amorphous InGaZnO4 quenched at 3 K/ps, Ga atom (with a share of the trapped electrons; neighbours O at 1.84, 1.87 and 1.89 Å; nearest metal In at 2.82 Å; 1.68 Å from the defect) at an O vacancy (charge 0; the missing O was bonded to 1 In and 2 Ga; nearest metals Ga at 1.7 Å, In at 1.9 Å, Ga at 2.4 Å, In at 3.3 Å and Ga at 3.4 Å) by LAK ΔSCF on r²SCAN geometries (remark: not checked against measurements; a learned potential made the glass) → core-electron binding energy shift ΔCEBE of Ga 2p from the Ga mean in the defect-free film -0.43 eV
surface reaction SiH4_ads → SiH3_ads + H_ads on Rh(111) with 4.0 × 10¹⁴ cm⁻² of preadsorbed Cl, A = 1.01 nm² by optB88-vdW//rev-vdW-DF2 (remark: the same calculation in rev-vdW-DF2 missed its lab check on clean surfaces' barriers; an adsorbed state may be short-lived; it may split as it lands; no saddle was found on the path; further bonds break past the saddle) → ΔE_max of the proposed path vs. adsorbed reactant 0.07 eV
Si2N2O [Cmc21], vacancy of N, charge +2, spin 1/2, about C1 symmetry, nucleus: N with 3 Si at 1.69 to 1.74 Å, 1.69 Å from the atom with the most spin by r²SCAN on HSE06 geometries (remark: this charge is never the stable one; in a test radical the isotropic part was over 25% off the all-electron value) → a_iso(¹⁴N) 13.9 MHz, ¹⁴N anisotropic hyperfine constant b (A∥ = a + 2b) 3.06 MHz
aqueous cleavage of the Si-O bond of Si(OH)-O at a corner of the prism Si6O9, on the edge between its two triangles, whose other corners bear H (a cluster model of SiO2) by F⁻, with 3 extra explicit water molecules and 1 M etchant, via an associative route by r²SCAN-D4/SMD//B3LYP-D4 (remark: this method missed its lab check; the change with temperature is unreliable) → log10(k_Eyring/s⁻¹) per bond at 80 °C with 1 mol/L etchant 3.5
reaction HF* + O* → OH* + F* on Ir(211) by harmonic transition-state theory on optB88-vdW//rev-vdW-DF2 (remark: the same calculation in rev-vdW-DF2 missed its lab check on barriers) → base-10 logarithm of the per-site forward rate constant in s⁻¹ at 200 °C and unit coverages 11.1, base-10 logarithm of the per-site forward rate constant in s⁻¹ at 300 °C and unit coverages 11.1, base-10 logarithm of the per-site forward rate constant in s⁻¹ at 400 °C and unit coverages 11.0, log₁₀(k_−1/s⁻¹), reverse step, per site with θ = 1 for each reacting adsorbate, T = 300 °C 7.6
hydroxylated α-Al2O3(0001) surface with 15.3 bridging OH groups per nm², Al atom (bonded to H and 2 C, and to O of the surface) of intact adsorbed AlHMe2, areal coverage of 0.73 per square nanometer by r²SCAN ΔSCF on r²SCAN+rVV10 geometries (remark: its lab check passed, but had no case like this) → Al 2p3/2 core-level shift with respect to the substrate line -0.44 eV, initial-state term of ΔE_B(Al 2p3/2) relative to the substrate line -0.53 eV, Al 2p3/2 XPS shift due to final-state effects, measured from the substrate's own peak 0.09 eV
reaction Mo(N(CH3)2)4(g) + 4 O2(g) → Mo(s) + 8 CO(g) + 12 H2(g) + 2 N2(g) by ωB97M-V with measured sublimation enthalpies (remark: this method missed its lab check) → change in enthalpy on reaction, ΔH, at 298 K -9.63 eV
the gas-phase reaction Mg(iPr)2 → Mg(iPr) + iPr by a collision-limit estimate on ωB97M-V//PBE0-D3(BJ) (remark: not checked against measurements) → upper-limit estimate of log10(k_∞ / s⁻¹) at T = 200 °C -3.8, upper-limit estimate of log10(k_∞ / s⁻¹) at T = 300 °C 0.3, upper-limit estimate of log10(k_∞ / s⁻¹) at T = 400 °C 3.1
Ru(CO)_ads → Ru_ads + CO_ads step on the Al-terminated RuAl(100) surface by harmonic transition-state theory on rev-vdW-DF2 (remark: this method missed its lab check on barriers) → log10(k_1/s⁻¹), forward step, T = 200 °C -8.1, log10(k_1/s⁻¹), forward step, T = 300 °C -4.7, log10(k_1/s⁻¹), forward step, T = 400 °C -2.2, log₁₀(k_−1/s⁻¹), reverse step, per site with θ = 1 for each reacting adsorbate, T = 300 °C 7.5
adsorbate-free TiN(100), etch step *NH2 + *NH → *N + NH3(g) (NH3 forming from NH2 and a neighbouring NH; once the site has reacted with 3 HF), cell area 1.16 nm² by r²SCAN+rVV10 → interatomic N-H distance in the activated complex (bond made by the reaction) 1.38 Å, N-H separation at the saddle point (bond broken in the reaction) 1.20 Å, N-Ti distance at the transition state, a bond that the reaction breaks, shorter of two 2.13 Å, r‡(N-Ti), longer of two cleaved bonds 2.80 Å, lower bound on the magnitude of the transition-state imaginary frequency 1046 cm⁻¹
L12 Al3Sc(111) / 7 atomic planes of N-terminated rock-salt TiN(111) / L12 Al3Sc(111) junction, stack order bottom-up, domain matching of 1:4:1 surface cells, strains within 2.3%, close-packed directions coincident, electrodes aligned by r²SCAN (remark: this method missed its lab check; an idealized interface) → work of adhesion between the TiN and the upper Al3Sc 4.51 J/m2
gas-phase reaction Si(OiPr)4 + HF → SiF(OiPr)3 + iPrOH by PBE0-D3(BJ) → magnitude of the imaginary frequency at the transition state 446 cm⁻¹, TS F-H bond distance (cleaving bond) 1.281 Å, TS Si-O bond distance (cleaving bond) 1.763 Å, forming O-H bond length in the transition state 1.083 Å, forming Si-F bond length in the transition state 2.083 Å
reaction step Ta(NH3)Cl2(ad) → Ta(HCl)(NH2)Cl(ad) over ε-TaN(10-11) with nitrogen termination by r²SCAN+rVV10//rev-vdW-DF2 (remark: this method puts whole depositions too far uphill) → reaction energy E_rxn, non-interacting separate adsorbates 1.34 eV
Si–I bond scission in SiI* to give Si* and I* on Ni/Si-terminated NiSi(111) by rev-vdW-DF2 (remark: this method missed its lab check) → activation barrier relative to the adsorbed reactant 0.32 eV
O-deficient, Ca-doped monoclinic ZrO2 (P21/c), 6.25% of cation sites holding Ca and 3.12% of O sites empty for charge neutrality, fully relaxed, single Zr30Ca2O62 SQS by HSE06 (remark: not checked against measurements) → mean optical dielectric constant 4.39
amorphous HfO2 with 6.7 OH per nm², reaction O-H* + Hf(NMe2)4 → O-Hf(NMe2)3* + HNMe2 (Hf(NMe2)4 = tetrakis(dimethylamido)hafnium) at a full inhibitor layer of methanesulfonic acid (bound by MeSO3H + OH* → CH3SO3* + H2O; 4.2 per nm²), 1.19 nm² cell by rev-vdW-DF2//r²SCAN+rVV10 (remark: not checked against measurements; a surface atom is drawn up, over an unknown barrier; from a constrained structure, not a true saddle; one patch of a glass that a learned potential made; the top may be a constrained point on the way into the layer) → ΔE_TS (vs. separated reactants) 0.52 eV, change in transition-state energy due to the inhibitor (inhibited − uninhibited, most favorable site on each) 2.18 eV
Ta at the Ru(0001)/TiN(111) coincidence interface with Ti-terminated TiN, solute replacing the most open Ru atom, one per 1.01 nm², 16:13 surface-cell coincidence, 13.9° rotation, strain on TiN 0.3% and 0.3% by r²SCAN (remark: not checked against measurements; an idealized interface, with no sites tried inside the TiN) → solute binding energy relative to a substitutional site in bulk Ru, negative if bound 0.32 eV
ReGa3 [P4_2/mnm], r2SCAN-optimized geometry by r²SCAN + SOC + Boltzmann transport with a constant mean free path (remark: the same calculation in r2SCAN missed its lab check) → low-field Hall coefficient R_0 for H ∥ a at T = 295 K 8.36 ×10⁻¹⁰ m³/C, ordinary Hall resistivity per unit field ρ_H/B at 295 K for weak B along c (negative for electron-like conduction) -31.7 ×10⁻¹⁰ m³/C, ordinary Hall coefficient R_0 in the weak-field limit at 295 K, averaged over directions (negative for electron-like carriers) -4.98 ×10⁻¹⁰ m³/C
gaseous Ag(Me-amd)⁺, doublet, cation of: (N,N'-dimethylacetamidinato)silver by ωB97X-D3(BJ) → Hirshfeld charge of the silver atom 0.58 e, Hirshfeld charge on the N,N'-dimethylacetamidinato ligand 0.42 e, spin population (Hirshfeld) of the silver atom 0.01, Hirshfeld spin population on the N,N'-dimethylacetamidinato ligand 1
NH2/NH-terminated β-Si3N4(0001) (6.0 and 6.0 nm⁻², respectively), reaction N-H* + SiH2Cl2 → N-SiHCl2* + H2 (first ligand exchange), simulation cell of area 1.50 nm² by HSE06-D3(BJ)//r²SCAN+rVV10 with a CCSD(T) cluster correction (remark: r2SCAN+rVV10 missed its lab check on barriers; other bonds change too) → energy barrier relative to the adsorbed reactants 1.41 eV, transition state energy E_TS referenced to the non-interacting reactants 0.79 eV, activation barrier for the reverse reaction, starting from the adsorbed products 1.97 eV, effective barrier with desorption included (largest climb from any state to a later one along the reaction path) 1.41 eV
BP [F-43m], In_B at the (111) CTB, twinned by rotation, not reflection, net charge 0 by HSE06 on r²SCAN geometries (VASP) (remark: not checked against measurements) → segregation energy at the site closest to the fault plane (negative = bound) -0.179 eV
otherwise bare Si0.5Ge0.5(001)-2×1 surface, biaxially strained by −2.0% to match the in-plane lattice of Si, reaction H* + H* → H2(g) (recombinative desorption) at the two atoms of one dimer (Ge-H and Ge-H), surface supercell of 2.36 nm² by transition-state theory on HSE06-D3(BJ)//r²SCAN+rVV10 (remark: r2SCAN+rVV10 missed its lab check on barriers; a higher saddle may lie on the way; one random arrangement of the alloy; other bonds change too; the surface rearranged as it relaxed) → log10(k/s⁻¹) at 400 °C -0.8, log10(k/s⁻¹) at 600 °C 2.6, log10(k/s⁻¹) at 800 °C 4.7, log10(k/s⁻¹) at 1000 °C 6.1
gas-phase dissociative electron attachment e⁻ + CuF(dmap) → CuF + dmap⁻, dmap: 1-dimethylamino-2-propoxo by PBE0-D3(BJ)//ωB97X-D3(BJ) (remark: not checked against measurements) → reaction threshold energy from thermochemistry at 0 K 1.78 eV
CoSi2 [Fm-3m], freestanding 1.84 nm thick membrane with (111) surface orientation, made, 18 atomic planes, both sides ending in Si 0.77 Å above the adjacent Co plane as cut, ordered O overlayer adsorbed on the upper side at 8.2 atoms nm⁻², current in the [10-1] direction at 300 K by PBEsol on rescaled r²SCAN geometries (remark: not checked against measurements) → ballistic conductance normalised to width 16.7 G₀/nm, area-specific ballistic conductance G_bal/A 0.704 ×10¹⁵ S/m², bulk-normalized ballistic conductance per area 0.875, σ/σ_bulk (same constant τ) 0.612, G_bal/G_bal,clean along the same crystal direction 0.866